Simulation summary

r²SCAN gives a (011) slab of nickel platinum silicide (Ni3PtSi4) in #11 (spin-unpolarized) a surface energy γ of 1.75 J/m2. r²SCAN predicts that a (110) slab of CaCu2Zn9 intermetallic in #141 (differently terminated) has a surface energy γ of 1.20 J/m2. r²SCAN predicts that the (0001) surface of Sc3Co8Sn in R3m has a surface energy γ of 1.68 J/m2. r²SCAN gives the Ti3CO2(010) surface in #70 a surface energy γ of 1.48 J/m2.